Calculated properties

We ran PBE0-D3(BJ)//ωB97X-D3(BJ) on the gas-phase insertion MoI4 + SiH2 → Mo(SiH2I)I3 (remark: the same calculation in ωB97M-V missed its lab check on transition metals' reaction enthalpies; the bond is only partly broken in the product) and found that its reaction enthalpy at 298 K is -226.1 kJ/mol.
We ran PBE0-D3(BJ)//ωB97X-D3(BJ) on the gas-phase ligand exchange SiCl(CH3)3 + SiCl(CH3)3 → SiCl2(CH3)2 + Si(CH3)4 (remark: not checked against measurements) and found that its reaction enthalpy at 298 K is 14.3 kJ/mol.
When the gas-phase protolysis Rh(EtCp)(chd) + HCOOH → Rh(HCOO)(chd) + EtCpH (EtCpH: 1-ethylcyclopentadiene, chd: 1,3-cyclohexadiene) is calculated with PBE0-D3(BJ)//ωB97X-D3(BJ) (remark: the same calculation in ωB97M-V missed its lab check on transition metals' reaction enthalpies), the reaction enthalpy at 298 K is 101.6 kJ/mol.
We ran CCSD(T)//ωB97X-D3(BJ) on the ligand redistribution SiH2ClCH3(g) + SiH4(g) → SiH3Cl(g) + SiH3CH3(g) (remark: not checked against measurements) and found that its reaction enthalpy at 298 K is 11.1 kJ/mol.
We ran r²SCAN-D4//ωB97X-D3(BJ) on the protolytic elimination of HCl from SiCl(CH3)3 + HBr to form SiBr(CH3)3 in the gas phase and found that its reaction enthalpy at 298 K is 4.6 kJ/mol.
When the protolytic elimination of HCl from Mo(OH)2Cl2 + H2O to form Mo(OH)3Cl in the gas phase is calculated with CCSD(T)//ωB97X-D3(BJ) (remark: the same calculation in ωB97M-V missed its lab check on transition metals' reaction enthalpies), the reaction enthalpy at 298 K is 27.7 kJ/mol.
When the gas-phase reaction Zn(C2H5)2 → ZnH(C2H5) + C2H4 is calculated with r²SCAN-D4//PBE0-D3(BJ) (remark: the same calculation in ωB97M-V missed its lab check), the reaction enthalpy at 298 K is 107.8 kJ/mol.
We ran PBE0-D3(BJ)//ωB97X-D3(BJ) on the gas-phase ligand exchange B(CH3)3 + Si(CH3)3(N(CH3)2) → B(CH3)2(N(CH3)2) + Si(CH3)4 (remark: not checked against measurements) and found that its reaction enthalpy at 298 K is -74.9 kJ/mol.